Calculated properties

Calculations on Pt₂Si (space group No. 139) (in tension along [001], other stresses relaxed) with r²SCAN yield a volume change at 1% tensile strain of 0.4 %, a volume change at 2.5% tensile strain of 1.0 %, a volume change at 5% tensile strain of 2.1 %, a volume change at 7.5% tensile strain of 3.2 %, a volume change at 10% tensile strain of 4.3 % and a volume change at 12.5% tensile strain of 5.6 %.
Calculations on F on O's site next to a vacancy of O in cubic Sc2O3 (space group Ia-3) (charge -1) with r²SCAN (remark: leaves out electrons in basins with no nucleus) yield a Bader effective charge of an individual Sc atom at a distance of 1.4 Å from the defect center of 1.37 e, a Bader effective charge of an individual O atom at a distance of 2.0 Å from the defect center of -1.42 e, a Bader effective charge of an individual Sc atom at a distance of 2.8 Å from the defect center of 2.06 e, a Bader charge of one Sc atom 2.9 Å from the defect center (3rd highest of 3 distinct values at that distance) of 1.74 e, a Sc Bader charge QB (single atom, 2.9 Å from defect centre, 2nd highest value among 3 types there) of 1.86 e and a Bader charge of one Sc atom 2.9 Å from the defect center (highest of 3 distinct values at that distance) of 2.07 e.